{"compound": "the reaction Pt(CH3)3(Cp)* → Pt(CH3)3* + (Cp)* on Si-terminated PtSi(011) (axes b < a < c) precovered with 3.8 N(CH3)2 per nm²", "system": "1.58 nm² cell", "method": "harmonic transition-state theory on optB88-vdW//rev-vdW-DF2", "remark": "the same calculation in rev-vdW-DF2 missed its lab check on clean surfaces' barriers; DFT didn't follow the whole path; may be too fast, as any rise to the separated fragments isn't counted", "200 °C forward rate constant, log10(k/s⁻¹)": -0.3, "300 °C forward rate constant, log10(k/s⁻¹)": 1.8, "400 °C forward rate constant, log10(k/s⁻¹)": 3.3, "log10 of the reactive sticking coefficient at 300 °C, neglecting site blocking by the layer": -10.5}
{"compound": "monoclinic ZrO2", "space_group": "P21/c", "system": "N on O's site next to Sr on Zr's site, charge +2, spin 1/2, on the O site with 3 Zr at a mean 2.09 Å, about C1 symmetry, nucleus: Zr with 7 O at 2.01 to 2.32 Å and 1 N at 2.63 Å, 2.63 Å from the atom with the most spin", "method": "r²SCAN on HSE06 geometries", "⁹¹Zr quadrupole coupling constant C_Q [MHz]": 52.8, "spin density integrated over the atom's Voronoi cell [electrons]": 0.000}
{"compound": "SiO₂ (amorphous, ordinary density, from bond switching)", "system": "one HCl molecule, static geometry at the minimum-energy site of one simulation cell, centre 3.18 Å from the closest atom of the guest-free glass, closest contact H···O = 1.93 Å", "method": "r²SCAN+rVV10", "remark": "the glass is a bond-switching model", "highest harmonic frequency from the guest-only partial Hessian [cm^-1]": 2730, "2nd largest harmonic wavenumber of the guest species with the host immobilized [cm^-1]": 440, "3rd highest harmonic frequency of the guest (host atoms fixed) [cm^-1]": 370, "4th highest harmonic vibrational wavenumber of the guest in the rigid glass [cm^-1]": 120, "5th highest harmonic vibrational wavenumber of the guest in the rigid glass [cm^-1]": 60, "6th highest harmonic vibrational wavenumber of the guest in the rigid glass [cm^-1]": 40}
{"compound": "GaP", "system": "Pb-for-Ga substitution (Pb_Ga)", "method": "HSE06 hybrid DFT", "remark": "this method missed its lab check on levels", "ZPL energy for hole capture by the 0 charge state [eV]": 1.68, "relaxation energy for hole capture in charge state 0 [eV]": 0.24, "mean energy of the phonons coupled to hole capture by a centre of charge 0 [meV]": 38, "lower limit on the Huang–Rhys factor for hole capture by a center of charge 0": 6.3, "classical hole capture barrier from the configuration coordinate diagram (initial charge 0) [eV]": 2.16, "peak emission energy E_em for hole capture at charge 0 (if radiative) [eV]": 1.44}
{"compound": "the aqueous cleavage of the Si-O bond of SiH3-OH by water (helped by H3PO4)", "system": "3 further explicit waters, etchant at 1 mol/L, associative path", "method": "PBE0-D3(BJ)/SMD//B3LYP-D4", "remark": "this method missed its lab check; in ωB97M-V/SMD it lies below a neighboring minimum, so is no barrier from that side", "activation free energy ΔG‡ from the isolated reactants to TS1 at 25 °C (H transfer with formation of the Si-O bond) [kJ/mol]": 46.1, "ΔG(TS2, Si–O cleavage + H transfer) vs. separated reactants at 25 °C [kJ/mol]": 46.3}
{"compound": "bare Pt(111) substrate", "system": "ordered monolayer of the amine C8H19N (R-NH2 → RNH2*, R = octyl), 2-molecule cell, 4.28 molecules/nm²", "method": "rev-vdW-DF2", "remark": "this kind of calculation missed its lab check", "monolayer thickness (top atom of the uncoated surface to top atom of the molecules, excluding H) [Å]": 9.9}
{"compound": "OH⁻-induced splitting of SiH₂(GeH₃)-GeH₃ (SiGe model cluster) at its Si–Ge bond under aqueous conditions", "system": "no further explicit waters, etchant at 1 mol/L, associative path", "method": "DLPNO-CCSD(T)/CBS//B3LYP-D4 plus ωB97M-V/SMD solvation", "remark": "this method missed its lab check; with so few waters the separated reactants lie too high, so the etchant seems too reactive", "Gibbs energy change ΔG for forming the prereaction complex from the separated reactants at 25 °C [kJ/mol]": 16.0, "G_rel of the 1st TS (forming Si–O bond, 25 °C, zero at separated reactants) [kJ/mol]": 33.4, "free energy of intermediate 1 (adduct) at 25 °C with respect to the separated reactants [kJ/mol]": -13.7, "free energy of the second transition state (Si–Ge bond breaking) relative to the isolated reactants at 25 °C [kJ/mol]": -10.0, "Gibbs free energy of the second intermediate (bond cleaved, new group on the central atom) relative to the separated reactants at 25 °C [kJ/mol]": -47.0, "Gibbs free energy of TS3 (H transfer) relative to the separated reactants at 25 °C [kJ/mol]": -21.8}
{"compound": "N vacancy near the interface of SiO₂ on polar Al₀.₂₅Ga₀.₇₅N surfaces", "system": "d = 5.9 Å from interface 2 into Al₀.₂₅Ga₀.₇₅N, (000-1) N-face of Al₀.₂₅Ga₀.₇₅N abutting SiO₂, NN: 2 Al + 2 Ga", "method": "r2SCAN meta-GGA", "remark": "one site in one model; shallow levels aren't counted", "stable defect charge at E_F − E_V = 0, with E_V that of Al₀.₂₅Ga₀.₇₅N [e]": 3, "q(E_F = E_CBM), Al₀.₂₅Ga₀.₇₅N [e]": 0.00}
{"compound": "CuAu-ordered GaAlAs2", "space_group": "P-4m2", "system": "interstitial Fe, an ordered alloy", "method": "r2SCAN meta-GGA", "Fe–As nearest-neighbour bond length for charge +2 [Å]": 2.44, "Fe–Ga nearest-neighbour bond length for charge +1 [Å]": 2.52, "Fe–Ga nearest-neighbour bond length for charge 0 [Å]": 2.47}
{"compound": "bilayer of GaSe-type Ga2SSe (Se-Ga-Ga-S from the bottom) on GaSe with its upper layer shifted 1/6 of the cell's long diagonal from AbbA AbbA stacking", "system": "sites lettered from the bottom, anions in capitals, strained to a common lattice, AbbA BccB is at 1/3", "method": "r²SCAN+rVV10", "remark": "not checked against measurements", "relative stacking energy (AbbA BccB set to zero) [meV per unit cell]": 39.16, "van der Waals gap (distance between facing atomic planes) [Å]": 3.680, "electrostatic potential offset between vacuum plateaus (top minus bottom) [mV]": -224.8}
{"compound": "4H-SiC", "system": "Be-Be pair (Be_Si–Be_Si), charge-state-specific ground-state geometry", "method": "HSE06 hybrid DFT", "remark": "not checked against measurements", "transition level ε(-/0) measured from the VBM [eV]": 0.31, "pressure dependence of the (0/-1) level above E_V, d(E_T − E_V)/dP [meV/GPa]": 2, "∂(E_CBM − ε(0/-1))/∂P [meV/GPa]": 1}
{"compound": "[Pt(C₃H₂O₄)(OH)(H₂O)]⁻ anion in water", "system": "square planar, singlet, ligand bound by 2 carboxyl O; ligand, in any protonation state: malonate", "method": "B3LYP-D4/C-PCM with 12 explicit outer waters", "average Pt–O(carboxyl) bond length [Å]": 2.029, "mean bond length ⟨Pt–OH⟩ [Å]": 2.018, "mean platinum–oxygen distance for inner-sphere water ligands [Å]": 2.065, "number of hydrogen bonds donated to outer-sphere water molecules": 3, "number of solute–outer water hydrogen bonds with the solute as acceptor": 7}
{"compound": "Al(C2H5)3 adsorbed on Al/Ir-terminated IrAl(110) precovered with 2.9 CH2CHCH2 per nm²", "system": "1.02 nm² cell", "method": "optB88-vdW//rev-vdW-DF2", "remark": "the same calculation in rev-vdW-DF2 missed its lab check on clean surfaces; an adsorbed state may be short-lived; it may split as it lands; a bond is so stretched that an adsorbate may be little more than its pieces", "change in E_ads with respect to the pristine surface (positive = less strongly bound) [eV]": 0.91}
{"compound": "c-In₂O₃", "system": "Ni at an interstitial site (Niᵢ), q = +2, 2 unpaired spins", "method": "DFT (PBEsol)", "d(Ni–O) for the 3 closest O atoms [Å]": 2.08, "k_stretch(Ni–O) for the 3 nearest O atoms [eV/Å²]": 2.6, "Ni–O distance (4th to 6th nearest O atoms) [Å]": 2.30, "bond-stretching force constant k between Ni and its 4th through 6th closest O atoms [eV/Å²]": -0.6, "distance between Ni and its nearest In neighbour [Å]": 2.56, "Ni–In stretching force constant for the nearest In atom [eV/Å²]": 5.7}
{"compound": "product adduct in the gas-phase ligand-exchange reaction of GeH₄ with Al(CH₃)₂Cl to give GeH₃Cl and AlH(CH₃)₂", "system": "multiplicity: singlet", "method": "PW6B95-D3(BJ)//ωB97X-D3(BJ)", "remark": "not checked against measurements", "H(298 K) − ΣH(free reactants, 298 K) [kJ/mol]": 66.7}
{"compound": "amorphous In-Zn oxide (In:Zn = 1:3)", "system": "O atom (bonded to 4 Zn; 3.18 Å from the defect) at an O vacancy with one H 3.2 Å away (charge -1; as H on metal; the missing O was bonded to 4 Zn; the metals nearest to the vacant site are Zn at 1.5 Å, Zn at 1.6 Å, Zn at 2.0 Å, Zn at 2.7 Å and Zn at 3.2 Å)", "method": "r2SCAN meta-GGA", "remark": "not checked against measurements; a learned potential made the glass; it may ionize in a larger cell; metals trap two of the electrons, and in HSE06 such forms are almost never as stable as charge +1; without the cell's charged background, about 0.2 eV higher per unit of positive charge; with the core hole its sign may differ", "O 1s binding energy shift in the initial-state approximation, relative to the O mean in the pristine film [eV]": 0.10, "initial-state ΔBE(O 1s) vs. the same atom without the defect [eV]": -0.02}